An In atom (bonded to 6 O; 2.83 Å from the defect) at interstitial H (charge -1; as H on metal; nearest metals Zn at 1.6 Å, Zn at 1.9 Å, In at 2.5 Å, Zn at 2.7 Å and In at 2.8 Å) in amorphous InGaZnO4 generated with a cooling rate of 3 K/ps was studied in DFT (r2SCAN) (remark: such values missed their lab check, which had only other elements; a learned potential made the glass; usually not the lowest form at this charge; includes a lasting rearrangement of the glass), where its ¹¹⁵In nuclear quadrupole coupling constant (C_Q) equals 257 MHz and its electric-field-gradient (EFG) asymmetry η equals 0.68.